K₂Mn₂Si₃O₉ (space group No. 7), (001) slab | r²SCAN (remark: may be polar) | surface energy γ: 1.08 J m⁻²
Ag₂PbGeS₄ (space group No. 40) | HSE | computed band gap E_g: 2.31 eV [experiment: band gap = 1.68 eV (orthorhombic)]
LiNbO3-type MgSnO₃ | r²SCAN | compression modulus: 176 GPa
VCo (space group No. 221) | r²SCAN | elastic shear modulus: 106 GPa | Young modulus: 271 GPa
Ba4In6O13 (space group Iba2) | HSE | HSE06 Young's modulus: 128 GPa | G_HSE06: 49 GPa | bulk modulus: 111.7 GPa
Gd₃Ni₇B₂ (space group No. 194) | r²SCAN | density: 9.44 g/cc | energy relative to the most stable decomposition products: -14 meV per atom | cohesive energy E_c: 5.19 eV per atom | total DOS at the Fermi energy: 0.42 per eV per atom
LiPtZn₃ (space group No. 198), (210) slab | r²SCAN | work function Φ: 3.98 eV
Ba₃SrI₈ (space group No. 139) | r²SCAN | magnetic moment: 0.00 μB/atom